Simulation summary

formula, case, method, remark, result
amorphous phase of ZnSnO3, "reaction Sn-O + NH3 → Sn-NH2 + H-O of one molecule with one Sn-O bond, one representative 2.06 Å Sn–O bond, attacked Sn bonded to 6 O, leaving O bonded to 2 Zn and 2 Sn at 91°, 98° and 104° to the bond, molecule beside it, before reaction", r²SCAN+rVV10, a learned potential made the glass; other bonds change too, distance between the attacked Sn and the leaving O 2.06 angstrom; distance between the attacked Sn and the N of the molecule 3.15 angstrom; distance of the transferred hydrogen atom from the molecule's nitrogen atom 1.01 angstrom; distance d(O–H) between the leaving and transferred atoms 2.03 angstrom
amorphous SnO2, "reaction Sn-O + H2O → Sn-OH + H-O of one molecule with one Sn-O bond, at one 2.05 Å bond picked for a low transition state, with the attacked Sn bonded to 5 O, and the leaving O to 3 Sn at angles of 106° and 126° to the bond, with the molecule beside it, before it reacts", r²SCAN+rVV10, a learned potential made the glass; other bonds change too, distance between the attacked Sn and the leaving O 2.17 angstrom; distance between the attacked Sn and the O of the molecule 2.45 angstrom; distance of the transferred hydrogen atom from the molecule's oxygen atom 1.03 angstrom; distance d(O–H) between the leaving and transferred atoms 1.53 angstrom